Simulation summary

At the HSE06 hybrid DFT level, Al1 As2 Na3 (space group Ibam) (temperature: 300) shows a BTE-calculated κ_latt in the direction of easiest heat flow at 300 K (DFT-HSE06) of 1.30 W m-1 K-1, a HSE06-BTE average κ_lat at 300 K with no isotope scattering of 1.06 W m-1 K-1, a 4ph share of the total scattering rate of heat-carrying phonons at 300 K (HSE06 phonon BTE) of 22.6 %, a phonon MFP at 50% of cumulative κ_L at 300 K from the HSE06 Boltzmann transport equation of 3.3 nm, a BTE-calculated a-axis lattice thermal conductivity κ_L at T = 300 K at the HSE06 level of 0.95 W m-1 K-1 and a κ_lat along the b axis at 300 K from the phonon Boltzmann equation in HSE06 of 0.93 W m-1 K-1.
According to r2SCAN meta-GGA, the (201) surface of GeO2 (space group Pa-3) has a surface energy of 1.12 J/m^2.